1. isolated Co adatom on Al(111) under 1.5% biaxial compressive strain: PBEsol (remark: the same calculation in r2SCAN+rVV10 missed its lab check on metal adatoms; the adatom is metastable, as it's lower once it enters or rearranges the surface; functionals disagree on its spin) adsorption energy referenced to the isolated gas-phase atom (negative if bound) -4.114 eV